Simulation summary

DFT-HSE06 predicts that Os on Sn's site in rutile SnO2 (space group P42/mnm) (net spin 0 μB at charge +2 and 1 μB at charge +1, in a metastable form at charge +1) (remark: a lower electronic state was found; such energies were too low in their lab check) has a vertical emission energy for radiative electron capture at charge state +2 of 0.92 eV, a vertical electron photoionization energy of the defect in charge state +1 of 2.47 eV, a vertical emission energy for radiative capture of a hole by the defect in charge state +1 of 0.39 eV and a vertical valence-band-to-defect transition energy, initial charge +2 of 1.95 eV.

DD-r2SCAN gives the complex formed by a Li atom occupying a Ga lattice site and a B atom occupying a Ga lattice site (Li_Ga–B_Ga) in wurtzite gallium nitride (net spin 1 μB at charge +1 and 0 μB at charge 0, in a metastable form at charge 0) (remark: the same atoms are lower as another defect; such values missed their lab check) a vertical emission energy for radiative electron capture at charge state +1 of 0.71 eV, a vertical electron photoionization energy of the defect in charge state 0 of 3.18 eV, a vertical emission energy for radiative capture of a hole by the defect in charge state 0 of 0.51 eV and a vertical valence-band-to-defect transition energy, initial charge +1 of 2.98 eV.

DD-r2SCAN gives the complex formed by a Sn atom occupying a Si lattice site and a F atom occupying an O lattice site (Sn_Si–F_O) in quartz (silica) (space group P3221) (net spin 1 μB at charge 0 and 0 μB at charge -1, in a metastable form at charge -1) (remark: it has rearranged away from the named sites; such values missed their lab check) a vertical emission energy for radiative electron capture at charge state 0 of 2.74 eV, a vertical electron photoionization energy of the defect in charge state -1 of 5.54 eV, a vertical emission energy for radiative capture of a hole by the defect in charge state -1 of 5.04 eV and a vertical valence-band-to-defect transition energy, initial charge 0 of 7.84 eV.

HISS gives the complex formed by a substitutional N atom and a substitutional C atom (N_Si–C_Si) in diamond cubic silicon (space group Fd-3m) (net spin 1 μB at charge 0 and 0 μB at charge -1) (remark: such values missed their lab check) a vertical emission energy for radiative electron capture at charge state 0 of 0.43 eV, a vertical electron photoionization energy of the defect in charge state -1 of 0.75 eV, a vertical emission energy for radiative capture of a hole by the defect in charge state -1 of 0.67 eV and a vertical valence-band-to-defect transition energy, initial charge 0 of 1.00 eV.

DFT-HSE06 predicts that the complex formed by a Ga vacancy defect and a Mg atom occupying a Ga lattice site (Vac_Ga–Mg_Ga) in monoclinic gallium oxide (on the Ga site with 4 O neighbours at a mean 1.84 Å and the Ga site with 6 O neighbours at a mean 2.00 Å, net spin 1 μB at charge +1 and 2 μB at charge 0, in a metastable form at charge +1 and 0) (remark: the same atoms are lower as another defect; may be a broken-symmetry spin state; one charge is never the lowest (negative U); the pair isn't bound at some charges; such energies were too low in their lab check) has a vertical emission energy for radiative electron capture at charge state +1 of 1.97 eV and a vertical electron photoionization energy of the defect in charge state 0 of 4.19 eV.

DFT-HSE06 predicts that the complex formed by an O vacancy defect and a Ga atom occupying a Hf lattice site (Vac_O–Ga_Hf) in HZO (HfZrO4) (space group Pc) (on the O site with 2 Hf + 1 Zr neighbours at a mean 2.11 Å, net spin 1 μB at charge -2 and 0 μB at charge -3) (remark: it has rearranged away from the named sites; the host also self-traps holes; such energies were too low in their lab check) has a vertical emission energy for radiative capture of a hole by the defect in charge state -3 of 4.31 eV.

DD-r2SCAN gives a substitutional Au atom (Au_C) in diamond (carbon) (net spin 2 μB at charge +1 and 3 μB at charge 0) (remark: the spin is unsure; such values missed their lab check) a vertical emission energy for radiative electron capture at charge state +1 of 3.64 eV, a vertical electron photoionization energy of the defect in charge state 0 of 3.98 eV, a vertical emission energy for radiative capture of a hole by the defect in charge state 0 of 1.61 eV and a vertical valence-band-to-defect transition energy, initial charge +1 of 1.95 eV.

DD-r2SCAN predicts that the complex formed by an O interstitial and a C interstitial (O_i–C_i) in 4H-silicon carbide (net spin 1 μB at charge +1 and 0 μB at charge 0) (remark: such values missed their lab check) has a vertical emission energy for radiative electron capture at charge state +1 of 0.66 eV, a vertical electron photoionization energy of the defect in charge state 0 of 2.24 eV, a vertical emission energy for radiative capture of a hole by the defect in charge state 0 of 1.26 eV and a vertical valence-band-to-defect transition energy, initial charge +1 of 2.84 eV.

DD-r2SCAN predicts that a Cr atom occupying a Si lattice site (Cr_Si) in sinoite (disilicon dinitride oxide) (net spin 3 μB at charge -1 and 4 μB at charge -2) (remark: such values missed their lab check) has a vertical emission energy for radiative electron capture at charge state -1 of 1.16 eV, a vertical electron photoionization energy of the defect in charge state -2 of 3.26 eV, a vertical emission energy for radiative capture of a hole by the defect in charge state -2 of 4.79 eV and a vertical valence-band-to-defect transition energy, initial charge -1 of 6.88 eV.

DFT-HSE06 predicts that the complex formed by a H interstitial and an Y atom occupying a Hf lattice site (H_i–Y_Hf) in m-hafnium oxide (net spin 1 μB at charge -1 and 0 μB at charge -2, in a metastable form at charge -2) (remark: one charge is never the lowest (negative U); the pair isn't bound at some charges; one charge would lose its carrier to a band; the host also self-traps holes; such energies were too low in their lab check) has a vertical emission energy for radiative capture of a hole by the defect in charge state -2 of 4.97 eV.

DFT-HSE06 gives an As atom occupying an O lattice site (As_O) in m-zirconia (on the O site with 4 Zr neighbours at a mean 2.21 Å, net spin 1 μB at charge +4 and 0 μB at charge +3) (remark: it has rearranged away from the named sites; one charge is never the lowest (negative U); such energies were too low in their lab check) a vertical emission energy for radiative electron capture at charge state +4 of 2.75 eV and a vertical electron photoionization energy of the defect in charge state +3 of 4.48 eV.

DFT-r2SCAN predicts that Ru on Ti's site in rutile TiO2 (space group P42/mnm) (net spin 1 μB at charge +3 and 2 μB at charge +2) (remark: depends on the cell's size; such energies were too low in their lab check) has a vertical emission energy for radiative electron capture at charge state +3 of 1.56 eV.

HISS gives C on As's site next to a vacancy of Ga in zinc-blende GaAs (space group F-43m) (net spin 1 μB at charge -1 and 2 μB at charge -2, in a metastable form at charge -1) (remark: may be a broken-symmetry spin state; the pair isn't bound at some charges; such values missed their lab check) a vertical emission energy for radiative electron capture at charge state -1 of 0.81 eV and a vertical valence-band-to-defect transition energy, initial charge -1 of 0.91 eV.

DD-r2SCAN predicts that Re on Mg's site in MgO (space group Fm-3m) (net spin 2 μB at charge +3 and 3 μB at charge +2) (remark: such values missed their lab check) has a vertical emission energy for radiative electron capture at charge state +3 of 5.49 eV, a vertical electron photoionization energy of the defect in charge state +2 of 8.04 eV, a vertical emission energy for radiative capture of a hole by the defect in charge state +2 of 0.58 eV and a vertical valence-band-to-defect transition energy, initial charge +3 of 3.14 eV.

DD-r2SCAN gives Ti on In's site next to a vacancy of In in bixbyite In2O3 (space group Ia-3) (on the In site with 6 O neighbours at a mean 2.18 Å and the In site with 6 O neighbours at a mean 2.19 Å, net spin 2 μB at charge +2 and 1 μB at charge +1) (remark: the same atoms are lower as another defect; such values missed their lab check) a vertical emission energy for radiative electron capture at charge state +2 of 1.23 eV and a vertical electron photoionization energy of the defect in charge state +1 of 3.45 eV.

DFT-HSE06 gives a Cr atom occupying a B lattice site (Cr_B) in c-boron arsenide (net spin 3 μB at charge 0 and 4 μB at charge -1) (remark: such energies were too low in their lab check) a vertical emission energy for radiative electron capture at charge state 0 of 0.54 eV, a vertical electron photoionization energy of the defect in charge state -1 of 0.87 eV, a vertical emission energy for radiative capture of a hole by the defect in charge state -1 of 0.95 eV and a vertical valence-band-to-defect transition energy, initial charge 0 of 1.28 eV.

DD-r2SCAN predicts that a K atom occupying an Al lattice site (K_Al) in wurtzite aluminum nitride (net spin 0 μB at charge 0 and 1 μB at charge -1) (remark: the spin is unsure; may be a broken-symmetry spin state; such values missed their lab check) has a vertical emission energy for radiative electron capture at charge state 0 of 3.50 eV, a vertical electron photoionization energy of the defect in charge state -1 of 5.33 eV, a vertical emission energy for radiative capture of a hole by the defect in charge state -1 of 1.32 eV and a vertical valence-band-to-defect transition energy, initial charge 0 of 3.15 eV.

HISS gives a Ru atom occupying a Cd lattice site (Ru_Cd) in zinc blende cadmium telluride (space group F-43m) (net spin 1 μB at charge +1 and 2 μB at charge 0, in a metastable form at charge 0) (remark: a lower electronic state was found; such values missed their lab check) a vertical emission energy for radiative electron capture at charge state +1 of 1.05 eV, a vertical electron photoionization energy of the defect in charge state 0 of 1.73 eV, a vertical emission energy for radiative capture of a hole by the defect in charge state 0 of 0.12 eV and a vertical valence-band-to-defect transition energy, initial charge +1 of 0.80 eV.